Compound, Symmetry, Case, Theory, Result
GeSc2Sb2Te7, No. 156, -, rVV10, lowest optical phonon at the zone centre (negative if imaginary) 18.44 cm⁻¹
LuPdGe, P63mc, -, PET-MAD-S 1.6 (machine-learned potential), lowest optical phonon at the zone centre (negative if imaginary) 86.23 cm⁻¹
Ni3Sb, P63/mmc, +1.5% biaxial strain in the (0001) plane, PET-OMAD-S (machine-learned potential), lowest optical phonon at the zone centre (negative if imaginary) 97.48 cm⁻¹
purple plague (AuAl2), Fm-3m, -0.5% uniaxial strain along [111], r²SCAN, lowest optical phonon at the zone centre (negative if imaginary) 230.8 cm⁻¹
In2GaPSb2, I-4m2, +2% uniaxial strain along [001], r²SCAN, lowest optical phonon at the zone centre (negative if imaginary) 48.42 cm⁻¹
Al2Cd4AuIr, No. 160, -, SevenNet-l3i5 (machine-learned potential), lowest optical phonon at the zone centre (negative if imaginary) 29.72 cm⁻¹
MoTaS4, No. 187, -, r2SCAN+D3(BJ)-ATM, lowest optical phonon at the zone centre (negative if imaginary) 23.89 cm⁻¹
Ga2AlAs3, P3m1, -1.5% biaxial strain in the (0001) plane, GGA-PBEsol, lowest optical phonon at the zone centre (negative if imaginary) 53.21 cm⁻¹
Sn3CdPb2Te6, No. 123, -, MACE-MPA-0 (machine-learned potential), lowest optical phonon at the zone centre (negative if imaginary) -44.01 cm⁻¹
Ti2NiCoO6, No. 146, -, MACE-MPA-0 (machine-learned potential), lowest optical phonon at the zone centre (negative if imaginary) 129.3 cm⁻¹
Al3P2As, No. 156, uniaxial strain ε = -3.6% along [0001], GGA-PBE, lowest optical phonon at the zone centre (negative if imaginary) 75.41 cm⁻¹; mean electronic relative permittivity 8.532; long-wavelength refractive index (mean over directions) 2.921; birefringence (extraordinary less ordinary index) -0.050
HfSSe, P3m1, -1.5% uniaxial strain along [0001], rev-vdW-DF2, lowest optical phonon at the zone centre (negative if imaginary) 101.5 cm⁻¹
arsenic telluride, No. 12, -, r2SCAN+rVV10, lowest optical phonon at the zone centre (negative if imaginary) 38.63 cm⁻¹
NiAs-type nickel(II) sulfide, -, "(0001) biaxial strain, ε∥ = +2.4%, ε⊥ = 0", GGA-PBEsol, lowest optical phonon at the zone centre (negative if imaginary) 57.94 cm⁻¹
NiCo4Si10, No. 166, -, SevenNet-0 (machine-learned potential), lowest optical phonon at the zone centre (negative if imaginary) 35.17 cm⁻¹
Th2Ge, I4/mcm, -, GGA-PBEsol, lowest optical phonon at the zone centre (negative if imaginary) 53.03 cm⁻¹
cubic titanium hydride, -, "ε = +2.4% along [111], all other strain components zero", GGA-PBEsol, lowest optical phonon at the zone centre (negative if imaginary) 1079 cm⁻¹
Zr3Ge3N8, No. 166, -, PET-OMAD-S (machine-learned potential), lowest optical phonon at the zone centre (negative if imaginary) -25.61 cm⁻¹
InGaN2, P3m1, +1.2% shear strain between [0001] and [1-100], DFT-LDA, lowest optical phonon at the zone centre (negative if imaginary) 106.0 cm⁻¹
MoHfN2, No. 164, -, PET-OMat-S (machine-learned potential), lowest optical phonon at the zone centre (negative if imaginary) 134.9 cm⁻¹
In2YN3, No. 164, -, GGA-PBE, lowest optical phonon at the zone centre (negative if imaginary) 93.24 cm⁻¹
cobalt triantimonide skutterudite, -, -, r²SCAN, lowest optical phonon at the zone centre (negative if imaginary) 81.95 cm⁻¹
rhodium monotelluride, No. 194, -, MACE-MPA-0 (machine-learned potential), lowest optical phonon at the zone centre (negative if imaginary) 56.40 cm⁻¹
NiCo3GeSi3, No. 146, -, MACE-MPA-0 (machine-learned potential), lowest optical phonon at the zone centre (negative if imaginary) 151.5 cm⁻¹
Cu4PtRuCo2, No. 99, -, SevenNet-0 (machine-learned potential), lowest optical phonon at the zone centre (negative if imaginary) 45.30 cm⁻¹
hcp lanthanum, -, uniaxial strain ε = -1.2% along [11-20], GGA-PBEsol, lowest optical phonon at the zone centre (negative if imaginary) 24.37 cm⁻¹
GaInPSb, No. 25, "(100) biaxial strain, ε∥ = +2.4%, ε⊥ = 0", GGA-PBE, lowest optical phonon at the zone centre (negative if imaginary) 59.53 cm⁻¹
WS2, P63/mmc, -1.2% biaxial strain in the (0001) plane, DFT-LDA, lowest optical phonon at the zone centre (negative if imaginary) 31.20 cm⁻¹
gupeiite (triiron silicide), -, -, PET-OMat-S (machine-learned potential), lowest optical phonon at the zone centre (negative if imaginary) 250.5 cm⁻¹
Ga2Th, No. 191, "(0001) biaxial strain, ε = -1.5%", GGA-PBEsol, lowest optical phonon at the zone centre (negative if imaginary) 33.57 cm⁻¹
In3I2Br, No. 187, -, PET-OMAD-S (machine-learned potential), lowest optical phonon at the zone centre (negative if imaginary) 31.63 cm⁻¹
rock-salt scandium nitride, -, "ε = +1.5% along [001], all other strain components zero", optB88-vdW, lowest optical phonon at the zone centre (negative if imaginary) 233.7 cm⁻¹